DFT results

Within scalar-relativistic LDA, an isolated system of one neutral copper atom and one neutral platinum atom (lowest electronic state found, head-on collision, vs. center-of-mass energy) (remark: not checked against measurements) is found to have a minimum approach distance at an energy of 300 eV of 0.874 angstrom, a minimum approach distance at an energy of 1000 eV of 0.657 angstrom and a minimum approach distance at an energy of 3000 eV of 0.4844 angstrom.
Within r2SCAN, a Zn atom (bonded to 4 O; 3.31 Å from the defect) at interstitial H (charge +1; as a hydroxyl; nearest metals Ga at 2.4 Å, In at 2.6 Å, Zn at 2.8 Å, Ga at 3.2 Å and Zn at 3.3 Å) in a-InGaZnO₄ at a low density of 4.75 g/cm³ (remark: such values missed their lab check; a learned potential made the glass) is found to have a ⁶⁷Zn quadrupole coupling constant (C_Q) of 20.4 MHz and an electric-field-gradient (EFG) asymmetry η of 0.78.
The reaction O-H* + MoO2Cl2 → O-MoO2Cl* + HCl at a full inhibitor layer of tris(dimethylamino)(methyl)silane (bound by SiMe(NMe2)3 + H* → SiC5H15N2* + C2H7N; 1.8 per nm²), less one molecule per cell, on a-Al₂O₃ with an OH site density of 7.2 sites/nm² (lateral cell area: 1.11 nm²) was studied in HSE06-D3(BJ)//r²SCAN+rVV10 (remark: not checked against measurements; one patch of a glass that a learned potential made; other bonds change too; the slab has a lower form), where its E_TS − E(separated reactants) equals -1.06 eV, its E_TS − E_IS, with the adsorbed state as initial state (IS) equals 0.48 eV, its final-state energy with products adsorbed, relative to reactants at infinite separation equals -1.62 eV and its reaction energy from the separated reactants to the separated products equals -0.91 eV.
Within transition-state theory on HSE06-D3(BJ)//r²SCAN+rVV10, the reaction N-H* + SiMe3Cl → N-SiMe3* + HCl (SiMe3Cl = chlorotrimethylsilane) on a-Si₃N₄ surface bearing 4.3 NH₂ groups and 4.3 NH groups per nm² (1.16 nm² supercell, gas pressure 10 Pa) (remark: r2SCAN+rVV10 missed its lab check on sticking probabilities; its edge-sharing tetrahedra may be unusually reactive; one patch of a glass that a learned potential made; the adsorbed by-product has given its proton to another atom; the slab has a lower form) is found to have a log10 of the site-normalised net rate (s⁻¹) at 150 °C, parallel reactions not considered of -5.7, a log10 of the site-normalised net rate (s⁻¹) at 250 °C, parallel reactions not considered of -4.9, a log10 of the site-normalised net rate (s⁻¹) at 350 °C, parallel reactions not considered of -4.3 and a log10 of the site-normalised net rate (s⁻¹) at 450 °C, parallel reactions not considered of -3.9.
the gas-phase dissociative electron attachment e⁻ + AlCl3(py) → AlCl2(py)⁻ (as loosely held pieces) + Cl (py: pyridine) was studied in ωB97M-V//ωB97X-D3(BJ) (remark: not checked against measurements; a ground state's spin is unsure), where its reaction threshold energy from thermochemistry at 0 K equals 3.93 eV.
an adlayer of atomic I on Cu(111) (0.9 nm² cell) was studied in rev-vdW-DF2, where its E_form per adsorbate (mean, 7.8 nm⁻², I2(g) reference) equals -1.38 eV.
Within DD-r²SCAN, Oᵢ-Hᵢ in baddeleyite-type hafnium dioxide (minimum-energy configuration at every charge state) (remark: not checked against measurements) is found to have a lowest eigenvalue of the elastic dipole tensor in charge state -1, with the Fermi level at the VBM (positive for lattice expansion) of 3.5 eV, a second-largest principal value of the elastic dipole tensor P_ij at q = -1 with the Fermi level at the valence band edge (positive sign for expansion) of 6.3 eV and an elastic dipole tensor, max. principal value (q = -1, E_F at VBM, > 0 for expansion) of 11.8 eV.
the reaction TaH3Cp2* → TaH2Cp2* + H* on Si-terminated TaSi2(10-12) was studied in harmonic transition-state theory on optB88-vdW//rev-vdW-DF2 (remark: the same calculation in rev-vdW-DF2 missed its lab check on barriers; it probably has a faster way to split), where its log₁₀ of the forward rate constant k_f (s⁻¹) at 200 °C equals 9.9, its log₁₀ of the forward rate constant k_f (s⁻¹) at 300 °C equals 10.4, its log₁₀ of the forward rate constant k_f (s⁻¹) at 400 °C equals 10.7, its base-10 logarithm of the per-site reverse rate constant in s⁻¹ at 300 °C and unit coverages equals 2.9 and its log₁₀ of the surface reaction probability per collision from the gas phase at 300 °C equals 0.0.
Within transition-state theory on r²SCAN+rVV10, the reaction P-O + HF → P-F + H-O of one molecule with one P-O bond in P2O5-SiO2 glass with an atomic ratio Si:P of 8:1 (model composition Si₃₂P₄O₇₄) (attack at the P of one PO4 unit, 1.59 Å bond picked for low final-state energy, leaving O shared by 2 P with a bridging angle of 132°) (remark: not checked against measurements; the glass is a bond-switching model; other bonds change too; the highest of 2 saddles; the H passes by way of another atom; rough, as the saddle's unstable mode wasn't resolved; a higher saddle may lie on the way; no tunnelling or back reaction) is found to have a common logarithm of the preexponential factor A in s⁻¹ (T = 25 °C, zero-point contribution included) of 11.6, a log₁₀ k (k in s⁻¹, from the reactant complex, 400 °C) of -0.3, a decadic logarithm of the rate in s⁻¹, normalised per bond, with the dissolved molecules in equilibrium with 1 bar of gas at 400 °C of -1.8, a common logarithm of the preexponential factor A in s⁻¹ (T = 400 °C, zero-point contribution included) of 11.6, a log₁₀ k (k in s⁻¹, from the reactant complex, 900 °C) of 4.8 and a decadic logarithm of the rate in s⁻¹, normalised per bond, with the dissolved molecules in equilibrium with 1 bar of gas at 900 °C of 1.2.
a free-standing (001) slab of tetragonal (P42/nmc) ZrO₂ with 8 cation layers (indexed in a 3.6 × 3.6 × 5.2 Å basis, double-sided H₂O adsorption, 2 per side per 26 Å² cell) was studied in one-shot HSE06 on r²SCAN+rVV10 orbitals and geometries (remark: not checked against measurements; it may have no barrier to the lower form; only metastable), where its energy measured from the monoclinic (P21/c) bulk and a reservoir of free H₂O at 0 K equals 154.3 meV per cation.
Within DD-r²SCAN, the Cl(C) defect in 4H-carborundum [P6₃mc] (minimum-energy configuration at every charge state) (remark: not checked against measurements) is found to have a defect relaxation volume in charge state +3 at E_F = E_VBM of 10.0 Å3, a trace of the relaxation volume tensor for q = +3, E_F at the CBM of 11.4 Å3, a linear strain dependence of the formation energy under in-plane biaxial tension on (001), defect charge +3, Fermi level pinned at the valence band edge of -385 meV/% and a linear coefficient of E_f(ε) for uniaxial stress in the [100] direction, ε > 0 in tension, charge state +3, ε_F at the VBM of -154 meV/%.
Within harmonic transition-state theory on rev-vdW-DF2, MoO₂(NH)Cl₂* → MoO₂(NH)Cl* + Cl* on the Mo/N-terminated β-Mo₂N(001) surface (remark: this method missed its lab check on barriers) is found to have a log₁₀ of the forward rate constant k_f (s⁻¹) at 200 °C of 11.9, a log₁₀ of the forward rate constant k_f (s⁻¹) at 300 °C of 12.1 and a log₁₀ of the forward rate constant k_f (s⁻¹) at 400 °C of 12.3.
The reaction Zn* + 2 F* + 2 N2H4(g) → Zn vacancy + ZnF2(N2H4)2(g) at a top Zn atom (originally bonded to 4 F and 1 O) on fluorinated wurtzite ZnO(101̄0) with 11.9 F/nm² (lateral cell area of 1.34 nm²) was studied in ωB97M-V//r²SCAN+rVV10 (remark: not checked against measurements; the surface is metastable, as it has a lower form), where its overall reaction energy per atom removed equals 0.57 eV.
[Zn(H₂O)₆]²⁺ + N₂H₄ ⇌ [Zn(N₂H₄)(H₂O)₅]²⁺ + H₂O in water (ligand, in any protonation state: hydrazine) was studied in r²SCAN-D4/SMD//B3LYP-D4 with 12 explicit outer waters (remark: the same calculation in ωB97M-V/SMD missed its lab check; the method's mean absolute error on like measurements is 1.9 log units), where its log K for binding at 25 °C equals -0.2.
Within rev-vdW-DF2 on r²SCAN+rVV10 geometries, one H2O molecule in amorphous SiO2 of low density (at one cell's bottleneck, centred 3.02 Å from the nearest atom of the undisturbed glass, closest contact H to O 2.19 Å) (remark: not checked against measurements; the glass is a bond-switching model; what the saddle joins is unconfirmed; a lower path may be missing; the top is approximate, as no saddle converged) is found to have a gas permeation barrier, taken as the maximum insertion energy along the easiest path through the glass with respect to the free gas of -0.22 eV and a diffusion activation energy E_D (maximum along the most favourable pathway through the glass, measured from the most stable site) of 0.18 eV.
Within HSE06, defect complex of W_Ga and H near the interface of amorphous SiO₂ on amorphous InGaZnO₄ (at a depth of 2.7 Å in amorphous InGaZnO₄ from interface 1) (remark: one site in one model; shallow levels aren't counted; the passivant doesn't stay bonded at the defect; includes a wider rearrangement of the stack; its depth differs with its charge) is found to have a Fermi-level-independent charge state in the band gap of amorphous InGaZnO₄ of 4 e.
SiMe3Cl adsorbed on bare cubic TaN(100), distorted (0.65 intact molecules per nm²) was studied in r²SCAN+rVV10 (remark: the thin slab distorts; the surface is metastable, as it has a lower form; at best metastable, as a reacted form is lower in r2SCAN+rVV10), where its adsorbate charge state from Bader charge analysis (net charge, electron gain negative) equals -0.02 e and its change in work function on adsorption (ΔΦ) equals -0.73 eV.
Within r²SCAN+rVV10, yttrium-doped HfO₂ in the polar Pca2_1 phase, Y on 6.25% of cation sites with compensating V_O on 1.56% of O sites ((001) film, +2% biaxial strain, Hf₃₀Y₂O₆₃ SQS cell, single domain, axis 1 = long axis, axis 3 ∥ P (fluorite reference)) (remark: not checked against measurements) is found to have a d33,f (clamped film, out-of-plane) of -5.54 pm/V.
Within r²SCAN + T-matrix and Boltzmann transport, the In(Ga) defect in α-gallium mononitride (neutral, defect concentration 1 × 10²⁰ cm⁻³) (remark: this method missed its lab check) is found to have an avg. phonon-defect relaxation rate 1/τ_def (f = 1 THz) of 0.038 ns⁻¹, an avg. phonon-defect relaxation rate 1/τ_def (f = 1.5 THz) of 0.25 ns⁻¹, an avg. phonon-defect relaxation rate 1/τ_def (f = 2 THz) of 1.1 ns⁻¹, an avg. phonon-defect relaxation rate 1/τ_def (f = 3 THz) of 22 ns⁻¹, an avg. phonon-defect relaxation rate 1/τ_def (f = 4 THz) of 87 ns⁻¹ and an avg. phonon-defect relaxation rate 1/τ_def (f = 6 THz) of 27 ns⁻¹.
Within ωB97M-V/C-PCM//B3LYP-D4 with no outer waters and a literature proton hydration energy, the deprotonation of [Cu(C₃H₂O₄)(H₂O)₃] to [Cu(C₃H₂O₄)(OH)(H₂O)₂]⁻ and H⁺ in aqueous solution (ligand, in any protonation state: malonate) (remark: the same calculation in ωB97M-V/SMD missed its lab check) is found to have an acid dissociation constant (pKa) at 25 °C of 7.3.
The Mn(Hf) defect in monoclinic hafnium zirconate [Pc] (alloy with ordered site occupancies, energetically preferred defect structure taken separately for each charge) was studied in HSE06 (remark: the supercell may bias an open shell's anisotropy; not checked against measurements), where its hydrostatic strain-induced shift in formation energy for charge state q = 0 at ΔV/V = -1.5% equals -70 meV, its hydrostatic strain-induced shift in formation energy for charge state q = 0 at ΔV/V = +1.5% equals 52 meV, its ΔE_form (-2% biaxial strain, (001) plane, q = 0) equals -178 meV, its ΔE_form (+2% biaxial strain, (001) plane, q = 0) equals 24 meV, its formation energy change ΔE_form of the defect in charge state 0 (uniaxial stress ∥ [100], -1% strain) equals 12 meV and its formation energy change ΔE_form of the defect in charge state 0 (uniaxial stress ∥ [100], +1% strain) equals -29 meV.
rutile-phase TiO₂ ((001) film, in-plane lattice parameters shifted 25% of the way to those of RhO₂, space group P42/mnm, axes a ≤ b as in the ideal rutile cell) was studied in LDA (remark: the same calculation in r2SCAN+rVV10 missed its lab check; r2SCAN+rVV10 missed a lab check of how strain shifts anatase's soft mode; undoped rutile TiO2 comes out much too soft), where its polar soft-mode frequency ω_SM along a equals 140 1/cm, its frequency of the soft mode polarized along b equals 140 1/cm, its soft-mode frequency ω_s in the c direction equals 136 1/cm, its soft-mode dielectric strength normalised to the sum over all polar phonons (E ∥ a) equals 0.96, its proportion of the ionic dielectric response along b arising from the soft phonon equals 0.96 and its Δε_soft/ε_ion along c equals 1.
Within r²SCAN+rVV10, hexafluoroacetylacetone (enol) adsorbed on TiN(111), with a full layer of O in the places of the next N, and H on one O in three (1.08 intact molecules per nm²) (remark: an idealized termination; a bond of the surface opens) is found to have a deformation energy of the surface of 2.93 eV, an adsorbate deformation energy of 1.30 eV, an interaction energy (E_int) of the distorted fragments, adsorbate and surface of -5.53 eV and an E_ads,nl (nonlocal dispersion part of the adsorption energy) of -0.45 eV.
Within r²SCAN+rVV10, Mo_6/1T-SnS₂ (monolayer) (unreacted with the surface) (remark: this method missed its lab check; rests on an intact structure that is metastable against reacting with the surface; the flat form isn't level) is found to have an energy of the heaped or upright form less the flat-lying form of -1.98 eV.
Within transition-state theory on rev-vdW-DF2//r²SCAN+rVV10, Mo(CO)6 adsorbed on a full inhibitor layer of isopropanol (bound by iPrOH → C3H7O* + ½ H2; 4.0 per nm²) on clean (110) facet of W (1.48 nm² supercell, gas pressure 10 Pa) (remark: not checked against measurements; it binds more strongly between the inhibitors; with estimated vibrations) is found to have a log10 of the fractional coverage of physisorbed or chemisorbed intact molecules in equilibrium with the gas at 250 °C, not counting reactions of -10.2.
Within r²SCAN+rVV10 on r²SCAN geometries, an Zn atom inserted into amorphous Al₃O₃N (averaged over the lowest-energy site in each cell) (remark: not checked against measurements; a learned potential made the glass) is found to have a trap level E_t − E_v (2+/0) of 2.27 eV.
Hᵢ-V(O) in cuprite (dicopper oxide) (net charge -1 e) was studied in r2SCAN (remark: such values missed their lab check), where its O 1s core-electron binding energy shift ΔCEBE referenced to defect-free bulk (initial-state model, mean of 2 atoms at a distance of 3.0 Å from the defect centre) equals -0.76 eV, its O 1s core-electron binding energy shift ΔCEBE referenced to defect-free bulk (initial-state model, mean of 2 atoms at a distance of 3.2 Å from the defect centre) equals -0.55 eV and its initial-state O 1s core-level binding energy shift relative to the pristine crystal for an atom 3.5 Å from the defect center equals -0.79 eV.
the coincidence interface of Ir(111) with N-terminated WC-type TaN(0001) (periodic interface cell with 16:13 surface cells, 13.9° between the lattices, TaN strain 2.7% × 2.7%) was studied in r2SCAN (remark: an idealized interface), where its d_min(Ir-N) across the interface equals 1.97 angstrom and its d_min(Ir-Ta) across the interface equals 3.02 angstrom.
the gas-phase reaction Zr(SiMe3)(NMe2)3 → Zr(NMe2)3 + SiMe3 was studied in a collision-limit estimate on r²SCAN-D4//PBE0-D3(BJ) (remark: not checked against measurements), where its upper-bound log10 k(p→∞) at 200 °C, with k in s⁻¹ equals -7.0, its upper-bound log10 k(p→∞) at 300 °C, with k in s⁻¹ equals -2.3 and its upper-bound log10 k(p→∞) at 400 °C, with k in s⁻¹ equals 0.9.
the gas-phase dissociative ionization e⁻ + Hf(MeCp)2Me(OMe) → Hf(MeCp)2(OMe)⁺ + CH3 + 2 e⁻ was studied in ωB97M-V//ωB97X-D3(BJ) (remark: not checked against measurements), where its reaction threshold energy from thermochemistry at 0 K equals 8.11 eV.
gaseous WH2Cl3 (name: trichlorodihydridotungsten) was studied in ωB97X-D3(BJ) (remark: a structure keeps a stray imaginary mode), where its largest Cl–W–H bond angle equals 129 degrees and its H-W-H bond angle equals 58 degrees.
the aqueous oxidation of the Si-H bond of Si(OSiH3)(SiH3)(OH)-H (a cluster model of silicon with oxygen) by peracetic acid (1 M etchant, +3 explicit H2O, multi-step oxidation) was studied in PBE0-D3(BJ)/SMD//B3LYP-D4 (remark: this method missed its lab check), where its effective activation Gibbs energy at 25 °C (maximum rise above the lowest preceding minimum, reactants included) equals 80.1 kJ/mol and its log10 of the pseudo-first-order Eyring rate constant per bond in s⁻¹ at 25 °C and 1 mol/L etchant equals -1.2.